[Co(C2O4)2(H2O)2]²⁻(aq), octahedral, quartet, ligand bound by 4 carboxyl O; ligand, in any protonation state: oxalate by ωB97M-V/SMD//B3LYP-D4 with no outer waters => lowest Co–O(carboxyl) Wiberg bond index 0.17, greatest Wiberg BO of any Co–O(carboxy) bond 0.18, lowest Co–OH2 Wiberg bond index 0.13, largest Co–water Wiberg bond order 0.14